DFT results

| crystal | system | functional | remark | result |
|---|---|---|---|---|
| a-GaZnO (Ga:Zn = 1:5) | O atom (bonded to 1 Ga and 3 Zn; 3.36 Å from the defect) at interstitial H (charge +1; as a hydroxyl; nearest metals Zn at 2.5 Å, Ga at 2.5 Å, Zn at 2.5 Å, Zn at 2.6 Å and Zn at 2.7 Å) | LAK on r2SCAN geometries | such values missed their lab check; a learned potential made the glass | ¹⁷O C_Q 1.26 MHz |
| In-Ga-Zn oxide (amorphous, 1:4:1 metal atomic ratio) | O atom (bonded to 2 Ga and 1 Zn at 1.81 to 2.05 Å), defect-free, quenched sample 8 | HSE06 on r2SCAN geometries | such values missed their lab check; a learned potential made the glass | ¹⁷O C_Q 5.02 MHz |
| a-InGaO (In:Ga = 1:2) | O atom (bonded to 3 Ga; 3.39 Å from the defect) at interstitial H (charge +1; as a hydroxyl; nearest metals Ga at 2.4 Å, Ga at 2.5 Å, In at 3.0 Å, Ga at 3.2 Å and Ga at 3.3 Å) | r²SCAN | such values missed their lab check; a learned potential made the glass; includes a lasting rearrangement of the glass | ¹⁷O C_Q 4.66 MHz; electric field gradient asymmetry parameter 0.79 |
| amorphous Ga-Zn oxide (Ga:Zn = 2:1) | O atom (bonded to 2 Ga and 1 Zn at 1.84 to 1.94 Å) (the 2nd highest in coupling of 3 such), defect-free, quenched sample 5 | r²SCAN | such values missed their lab check; a learned potential made the glass | ¹⁷O C_Q 4.68 MHz; electric field gradient asymmetry parameter 0.34 |